When Rh(cod)Cp adsorbed on Rh(211) precovered with 7.9 O per nm² (1.78 nm² cell, cod: 1,5-cyclooctadiene) is calculated with rev-vdW-DF2 (remark: this method missed its lab check on clean surfaces), the formation energy (against Rh(cod)Cp(g)) is -1.06 eV and the adsorption energy difference from the bare surface (positive if weaker) is 2.10 eV.